GGA-PBEsol predicts that the (11-20) surface of CuZnSe2 (R3m) (5.8 Å film) has a surface energy of 0.55 J/m².
GGA-PBEsol predicts that a rhombohedral Pd2Pt3(10-11) slab (R-3m) (9.5 Å slab) has a mean distance to the nearest neighbour of 2.678 Å, a distance between the film's outermost nuclei of 8.779 Å and a shortest distance between two atoms of 2.654 Å.
GGA-PBE predicts that orthorhombic CdGeAs2 (Amm2) has a lattice constant a of 8.486 Å, a lattice constant b of 8.380 Å and a lattice constant c of 12.09 Å.
GGA-PBEsol gives Ga4PAs2Sb (P-42m) an elastic constant C44 of 51.19 GPa, a Poisson's ratio (Hill average) of 0.246, a Vickers hardness (empirical estimate) of 6.138 GPa, a longitudinal speed of sound in a polycrystal of 4.837 km/s, a transverse speed of sound in a polycrystal of 2.806 km/s and an elastic Debye temperature of 324.2 K.
GGA-PBE gives the (110) surface of TlI (Fm-3m) (10.1 Å film) a surface energy of 0.10 J/m².
PBE+D3(BJ) gives an As atom occupying a Te lattice site (As_Te) in trigonal HfTe2 (P-3m1) (doped at 1 in 18, biaxially strained by -2% in the (0001) plane) a density of states within about 0.4 eV of the Fermi level of 0.298 states/eV per atom.
In experiments on SnO (P4/nmm), the electron affinity is 3.8 eV (printed film about 4 nm thick, UPS). DFT-LDA gives a two-dimensional crystal of alpha-SnO (P4/nmm) (1-layer) an electron affinity of 2.53 eV.
HSE06@PBE predicts that a two-dimensional crystal of monoclinic PdPtSe2S2 (Pc) (1-layer) has an electron affinity of 4.25 eV.
r²SCAN gives Ca2N (R-3m) a density of states within about 0.2 eV of the Fermi level of 0.268 states/eV per atom and a mean Fermi velocity of 5.168 10⁵ m/s.
LAK gives a neutral Sb interstitial in Al4Sb3P (P-43m) (32-atom cell) a largest spin moment on one atom of 0.201 μB.
LAK gives a sheet of Al2TeS a calculated band gap of 1.73 eV.
GGA-PBE predicts that cubic CoAl2Ru (Fm-3m) has a density of states within about 0.2 eV of the Fermi level of 0.509 states/eV per atom and a mean Fermi velocity of 4.720 10⁵ m/s.
PBE+D3(BJ) gives W2V2S7Se (Pm) a lattice constant a of 5.488 Å, a lattice constant b of 3.165 Å, a lattice constant c of 11.93 Å and a β of the conventional cell of 90.28 °.
PBE0 predicts that a neutral Si-site vacancy (V_Si) (site 5 of 5) in trigonal SnSi5C6 (P3m1) (supercell size: 36 atoms) (remark: doubtful: the moment doesn't fit the electron count, so bands are partly filled on this k-mesh) has a calculated widest gap near the Fermi level of 0.674 eV, a calculated gap between filled and empty levels of 0.000 eV, a net spin moment of the cell of 1.111 μB and a largest spin moment on one atom of 0.380 μB.
GGA-PBEsol predicts that a trigonal AlAgS2(11-20) slab (P3m1) (12.2 Å slab) has an ionization potential of 5.81 eV.
PBE+D3(BJ) gives trigonal VWS3Se (P3m1) a density of states within about 0.4 eV of the Fermi level of 0.274 states/eV per atom, a spin polarisation near the Fermi level of -15.26 % and a largest spin moment on one atom of 0.654 μB.
revPBE gives orthorhombic ordered NbAs0.5P0.5 (Imm2) a calculated band gap of 0.00 eV.
Experimentally, undoped CdSe0.4Te0.6 (alloy) has a band gap of 1.32 eV (minimum of gap versus composition). r²SCAN predicts that a neutral Cd-on-Te antisite (Cd_Te) (site 3 of 3) in monoclinic ordered CdSe0.4Te0.6 (Cm) (supercell size: 30 atoms) has a calculated widest gap near the Fermi level of 0.787 eV and a calculated gap between filled and empty levels of 0.787 eV.
PBE+D3(BJ) predicts that a Cl atom occupying a Se lattice site (Cl_Se) (site 5 of 5) in trigonal ordered NbS0.75Se1.25 (P3m1) (1/15 substitution) has a substitution energy of -0.87 eV.
GGA-PBE predicts that a sheet of Hf2ZrS6 has an ionization potential of 6.33 eV.
HSE06@PBE gives an orthorhombic perovskite MgNaF3(0 0 1) slab (5.3 Å slab) a calculated band gap of 7.85 eV.
WC predicts that a neutral F interstitial in rutile SnO2 (P42/mnm) (24-atom cell, O-rich) (remark: doubtful: it includes the strain energy of another functional's geometry) has a defect formation energy of 1.16 eV.
SevenNet-l3i5 (machine-learned potential) gives cubic BaSnO3 (Pm-3m) a highest zone-centre vibration of the computed cell of 687.8 cm⁻¹.
HSE06@PBE gives a monoclinic AlGa2Li3O6(1 0 0) slab (C2/m) (8.6 Å slab) an electron affinity of 2.64 eV.